DFT results

At the r²SCAN+rVV10 level, a C atom (in C2H6Al; bonded to 3 H and Al; one of 2 alike) of reacted AlHMe2 (inserted into a surface Si-Si bond) on Si(100)-(2×1):H with H–Si–Si–H dimers (coverage 0.85 per nm²) (remark: other products may be lower) shows a minimum C–H bond length of 1.09 angstrom, a longest C-H bond distance of 1.10 angstrom, a C-Al bond distance of 1.96 angstrom and a height above the topmost non-hydrogen atom of the adsorbate-free surface of 3.2 angstrom.

According to transition-state theory on rev-vdW-DF2//r²SCAN+rVV10, the reaction MoCl5 → MoCl4* + Cl* at a full inhibitor layer of (dimethylamino)trimethylsilane (bound by SiMe3(NMe2) → SiC5H14N* + ½ H2; 2.0 per nm²) on W(110) (clean surface) (1.48 nm² cell, gas at 10 Pa) (remark: not checked against measurements; from a constrained structure, not a true saddle; its electronic state is in doubt; the inhibitors move aside, over an unknown barrier; the product can fall back, so it assumes a further step that takes 1 s; with estimated vibrations) has a log10 of the site-normalized net reaction rate in s⁻¹ at 250 °C, with competing channels neglected of -0.8, a log10 of the site-normalized net reaction rate in s⁻¹ at 400 °C, with competing channels neglected of -0.4 and a log10 of the site-normalized net reaction rate in s⁻¹ at 550 °C, with competing channels neglected of -0.2.

According to DFT-r2SCAN, an O atom (bonded to 3 Ga; 3.09 Å from the defect) at interstitial H (charge -1; as a hydroxyl; nearest metals Zn at 2.4 Å, Ga at 2.5 Å, Zn at 2.6 Å, Ga at 2.7 Å and Zn at 2.7 Å) in a-In–Ga–Zn–O with cation ratio In:Ga:Zn = 1:2:1 (remark: such values missed their lab check; a learned potential made the glass; it may ionize in a larger cell; metals trap two of the electrons, and in HSE06 such forms are almost never as stable as charge +1) has a C_Q (e²qQ/h) of ¹⁷O of 5.29 MHz and a quadrupole asymmetry parameter η of 0.39.

According to ωB97X-D3(BJ), gaseous Ta(NEt)I3⁻ (doublet, anion of: (ethylimido)triiodotantalum) has a minimum Hirshfeld spin population on any I atom of 0.03 and a highest I Hirshfeld spin population of 0.10.

According to LC-ωPBE-D3(BJ)/SMD//B3LYP-D4, the aqueous oxidation of the Si-Si bond of Si(OSiH3)(SiH3)(OH)-SiH3 (a cluster model of silicon with oxygen) by peracetic acid (3 further explicit waters, etchant at 1 mol/L, multistep oxidation) (remark: this method missed its lab check) has a relative Gibbs energy of the pre-reactive complex (25 °C, separated reactants as zero) of 20.5 kJ mol⁻¹, a ΔG‡(TS1) relative to separated reactants (Si–O formation + 3 H transfers, 25 °C) of 70.4 kJ mol⁻¹, a ΔG of the adduct intermediate with respect to the separate reactants at 25 °C of 50.1 kJ mol⁻¹, a Gibbs energy at 25 °C of the 2nd TS (forming bond Si–O, breaking bonds Si–Si and O–O, 2 hydrogen transfers) minus that of the separated reactants of 96.8 kJ mol⁻¹ and a relative free energy of the product complex (PC) at 25 °C, with the sum of the isolated reactants set to zero of -524.0 kJ mol⁻¹.

At the DFT-r2SCAN level, H$_\text{i}$ in copper [Fm$\bar{3}$m, cubic] (most stable site, H next to 6 Cu) shows a q$_{Bader}$(H) of -0.28 e and a H Bader volume of 3.1 Å³.

At the PBE0-D3(BJ)//ωB97X-D3(BJ) level, the gas-phase dissociative electron attachment e⁻ + dmp → (CH3)2NCH2CH2CH⁻ + H (parent molecule: 3-dimethylaminopropyl radical) (remark: not checked against measurements) shows a thermodynamic threshold energy at 0 K of 3.99 eV.

At the rev-vdW-DF2 level, the step H$_2$O* + Cl* → HCl* + OH* on Al$_3$Ta(110) with Al termination shows a transition-state O–H bond length for the bond being broken of 1.40 angstrom, a d(H–Cl) at the transition state for the incipient bond of 1.46 angstrom, an imaginary frequency of the transition state (magnitude, rigid slab) of 226 1/cm, a q$_{Bader}$(ads) at the TS of -0.97 e and a zero-point vibrational energy correction to the forward reaction barrier of -0.12 eV.

According to HISS, Au$_\text{Ge}$ in alpha-germanium (net spin 0 μB at charge -1 and 1 μB at charge -2) (remark: the spin is unsure; such values missed their lab check) has a relaxation energy in charge state -1, from the equilibrium geometry of charge state -2 of 0.10 eV, a Huang–Rhys factor S for relaxation in charge state -1 from the geometry of charge state -2 of 8.1, an accepting-mode phonon energy ħΩ for charge state -1, along the -1/-2 configuration coordinate of 13 meV, a relaxation energy in charge state -2, from the equilibrium geometry of charge state -1 of 0.10 eV, a Huang–Rhys factor S for relaxation in charge state -2 from the geometry of charge state -1 of 8.3 and an accepting-mode phonon energy ħΩ for charge state -2, along the -1/-2 configuration coordinate of 12 meV.

According to HSE06 ΔSCF on r²SCAN+rVV10 geometries, an O atom (in HMgO; bonded to H and Mg; accepting an H bond from O) of the adsorbed product of the step O-Mg(C5H5)* + H2O → O-Mg(OH)* + CpH (earlier: MgCp2 binds at O-H and loses Cp as CpH) on OH-terminated α-cristobalite SiO$_2$(101) bearing 4.9 single Si–OH groups per square nanometer (coverage 0.61 per nm²) (remark: not checked against measurements; the product may have lower forms) has an oxygen 1s core-electron binding energy shift (ΔCEBE) from O bonded to 2 H in gaseous H$_2$O of -2.99 eV.

According to PBEsol (partly with r²SCAN force constants) + T-matrix and Boltzmann transport, Sb on In's site in zinc-blende InP [F-43m] (neutral, 1e20 defects/cm³) (remark: the same calculation in r2SCAN missed its lab check; from a small supercell, whose images affect the defect strongly; the force constants are rough) has a mean defect-induced phonon scattering rate at 0.5 THz of 1.0 ns⁻¹, a mean defect-induced phonon scattering rate at 1 THz of 58 ns⁻¹, a mean defect-induced phonon scattering rate at 1.5 THz of 120 ns⁻¹, a mean defect-induced phonon scattering rate at 2 THz of 41 ns⁻¹ and a mean defect-induced phonon scattering rate at 3 THz of 4.0 ns⁻¹.

At the r²SCAN+rVV10 level, a slab model of the tetragonal HfO$_2$ (110) surface (P42/nmc, free-standing, 6 cation layers) (indexed on a 3.6 × 3.6 × 5.2 Å cell, at +1.5% biaxial strain, bare, held to its symmetry) (remark: not checked against measurements; keeps its phase only while its symmetry is held) shows a ⟨d$_{bond}$⟩ in cation layer 1 from the surface (both faces averaged) of 2.084 angstrom, a ⟨d$_{bond}$⟩ in cation layer 2 from the surface (both faces averaged) of 2.143 angstrom and a ⟨d$_{bond}$⟩ in cation layer 3 from the surface (both faces averaged) of 2.139 angstrom.

At the r²SCAN+rVV10 level, a short-circuited Pt(111)/Hf$_{0.5}$Zr$_{0.5}$O$_2$(111)/Pt(111) capacitor with the film in the ferroelectric Pca2_1 phase (6 cation planes thick, ordered alloy, fcc Pt strained to fit the film, abrupt single-domain model, polarization counted from cubic fluorite) (remark: not checked against measurements) shows a bulk-averaged out-of-plane polar cation–anion offset Δz$_{bulk}$ of 0.17 angstrom.

According to DFT-r2SCAN, the V$_\text{C}$-Ga$_\text{C}$ complex in carbon [Fd$\bar{3}$m, cubic] (in the lowest form on its migration path) (remark: depends on the cell's size; this method missed its lab check) has a relaxation volume of the defect with charge -2, electron chemical potential at the VBM of 5.9 Å³ and a relaxation volume at charge -2, Fermi level at the bottom of the conduction band of 4.2 Å³.

According to r²SCAN+rVV10, the reaction In* + 3 HCl(g) + 2 pyridine(g) → In vacancy holding 3 H + InCl3(py)2(g) (py = pyridine) at a top In atom (originally bonded to 5 O) on adsorbate-free In$_2$O$_3$(111) (bixbyite) (1.78 nm² cell) (remark: not checked against measurements) has an overall reaction energy per removed atom of -3.70 eV.

At the detailed balance with unit sticking on optB88-vdW//rev-vdW-DF2 level, CO2 adsorbed on Hf/N-terminated HfN(100) (remark: the same calculation in rev-vdW-DF2 missed its lab check on binding energies; the program warned about an electronic state) shows a lg(k$_{des}$/s⁻¹) at T = 200 °C of -3.1, a lg(k$_{des}$/s⁻¹) at T = 300 °C of 0.2 and a lg(k$_{des}$/s⁻¹) at T = 400 °C of 2.5.

According to ωB97X-D3(BJ), the gas-phase reaction C6H5NH2 + cyclo[OSiH2OSiH2] → C6H5NHSiH2OSiH2OH (second reactant: a molecular model of a siloxane ring of two Si; surface modeled: silica) has an entropy of the singlet transition state relative to the separated reactants at 298 K and 1 bar of -169.2 J/(mol K) and a change in zero-point energy on going from the free reactants to the singlet transition state of 5.8 kJ mol⁻¹.

At the r²SCAN+rVV10 level, the reaction Zn* + NbF5(g) → [1 Nb in Zn's place, with 3 F adsorbed]* + ZnF2(g) at a top Zn atom (originally bonded to 3 O) on bare wz-ZnO(10$\bar{1}$0) (1.34 nm² cell) (remark: not checked against measurements) shows an energy change of the conversion reaction of -0.28 eV.

According to ωB97M(2) with measured sublimation enthalpies, Ru(CH$_2$CHCHCH$_2$)(CO)$_3$ (g) + 4 NH$_3$ (g) = Ru (s) + 4 HCN (g) + 3 CO (g) + 7 H$_2$ (g) (remark: the same calculation in ωB97M-V missed its lab check) has a heat of reaction at 298 K (ΔH) of 8.61 eV.

According to rev-vdW-DF2, 1,3-dimethylimidazol-2-ylidene adsorbed on bare β-Mo2N(001) (coverage 0.69 per nm², intact) (remark: the surface is metastable, as it has a lower form) has a d$_{min}$(C_ads-Mo_surf) of 2.04 angstrom.

At the HSE06 on r²SCAN geometries level, Na_i in amorphous Y$_2$Si$_2$O$_7$ (Fermi level at mid-gap) (remark: not checked against measurements; a learned potential made the glass) shows a preferred charge state of 1 e.

According to r²SCAN+rVV10, the (001) surface of non-polar orthorhombic (Pbcn) Hf0.5Zr0.5O2 (with water at a chemical potential of -1.5 eV from a free molecule's energy at 0 K, lowest termination found) (remark: not checked against measurements) has a water coverage of 7.1 H2O per nm².

According to r²SCAN+rVV10 with HSE06 band edges, Cr on Cd's site in wurtzite CdS [P63mc] (remark: this method missed its lab check on levels) has a no-phonon line energy for hole trapping by the defect in charge state 0 of 1.16 eV, a Franck–Condon relaxation energy on hole trapping by the 0 charge state of 0.32 eV, an avg. phonon energy (h⁺ capture at q = 0) of 29 meV, a lower limit of the Huang-Rhys parameter for hole capture at q = 0 of 11.0, a classical barrier for nonradiative hole capture in charge state 0 of 0.54 eV and an emission FWHM at room temperature for hole capture in charge state 0 of 0.32 eV.

At the scalar-relativistic LDA level, a two-atom system of uncharged Li and Ru in free space (lowest electronic state found, head-on collision, by centre-of-mass energy) (remark: not checked against measurements) shows a distance of closest approach at 1 eV of 1.476 angstrom, a distance of closest approach at 3 eV of 1.328 angstrom, a distance of closest approach at 10 eV of 1.128 angstrom, a distance of closest approach at 30 eV of 0.929 angstrom, a distance of closest approach at 100 eV of 0.696 angstrom and a distance of closest approach at 300 eV of 0.497 angstrom.

At the PBE0-D3(BJ)//ωB97X-D3(BJ) level, the gas-phase oxidative addition IrCl(CO)3 + NH3 → IrH(NH2)Cl(CO)3 (remark: the same calculation in ωB97M-V missed its lab check on activation energies) shows an enthalpy of activation at 298 K (singlet pathway, from separated reactants) of 160.5 kJ mol⁻¹.

At the RPBE//rev-vdW-DF2 level, CHNCH on Si-terminated CoSi$_2$(111) (remark: the same calculation in rev-vdW-DF2 missed its lab check) shows a formation energy referenced to gas-phase CH$_4$, NH$_3$ and H$_2$ of 4.26 eV.

According to DFT-r2SCAN, an O atom (bonded to 2 In and 1 Ga; 3.25 Å from the defect) at interstitial H (charge +1; as a hydroxyl; nearest metals Ga at 2.4 Å, Ga at 2.6 Å, In at 2.7 Å, Ga at 2.9 Å and Ga at 3.6 Å) in a-In-Ga-O (cation ratio In:Ga = 1:5) (remark: such values missed their lab check; a learned potential made the glass) has a C_Q (e²qQ/h) of ¹⁷O of 5.67 MHz and a quadrupole asymmetry parameter η of 0.25.

At the DFT-r2SCAN level, an O atom (bonded to 1 In, 1 Ga and 1 Zn at 1.84 to 2.13 Å) (the lower in coupling of 2 such) in amorphous InGaZnO4 (cooled at 270 K/ps) (defect-free, quenched sample 5) (remark: such values missed their lab check; a learned potential made the glass) shows a C_Q (e²qQ/h) of ¹⁷O of 4.98 MHz and a quadrupole asymmetry parameter η of 0.22.

At the DFT-r2SCAN level, GaN (wurtzite), Ca content 25% and Hf content 25% of cation sites (stress-free, one quasi-random Ga24Ca12Hf12N48 cell) (remark: not checked against measurements) shows a lattice constant a of 3.455 angstrom and a cell length c of 5.312 angstrom.

According to PBEsol on r²SCAN+rVV10 geometries, rutile-phase TiO$_2$ containing 1 Sc and 1 Sb in place of Ti atoms per 8 formula units (lowest arrangement found, stress-free, space group C2/m, the ideal rutile cell's axes a ≤ b) (remark: not checked against measurements) has a site-averaged aa component of the Sc Born effective charge tensor of 4.18 e, an avg. Sc Born effective charge (BEC, bb component) of 4.18 e, a mean scandium Born dynamical charge along c of 5.39 e, a site-averaged aa component of the O Born effective charge tensor of -2.84 e, an avg. O Born effective charge (BEC, bb component) of -2.84 e and a mean oxygen Born dynamical charge along c of -3.25 e.

At the transition-state theory on rev-vdW-DF2//r²SCAN+rVV10 level, the reaction [C5H7O2]* + Hf(MeCp)2Me(OMe) → Me* + [C5H7O2]Hf(MeCp)2(OMe) (Hf(MeCp)2Me(OMe) = methoxo(methyl)bis(methylcyclopentadienyl)hafnium) at a full inhibitor layer of acetylacetone (enol) (bound by Hacac + NH2* → C5H7O2* + NH3; 3.4 per nm²) on NH$_2$/NH-terminated amorphous Si$_3$N$_4$ (4.3 NH$_2$/nm², 4.3 NH/nm²) (1.16 nm² cell, gas at 10 Pa) (remark: not checked against measurements; from a constrained structure, not a true saddle; its edge-sharing tetrahedra may be unusually reactive; one patch of a glass that a learned potential made; the slab has a lower form; with estimated vibrations) shows an Arrhenius activation energy of the reaction from the adsorbed state at 250 °C of 5.91 eV, a base-10 logarithm of the unimolecular rate constant from the adsorbed state in s⁻¹ at 250 °C of -47.1 and a log10 of the fraction of impinging molecules that react at 250 °C of -60.0.

At the r²SCAN+rVV10 level, one Pb atom on suspended single-layer h-BN with a double vacancy (where it lands) shows a net atomic charge of Pb from Bader analysis of 1.01 e, a Hirshfeld magnetic moment of Pb of 0.00 μ_B, a total spin moment M$_{tot}$ of 0 μ_B and a shortest Pb–N interatomic distance of 2.18 angstrom.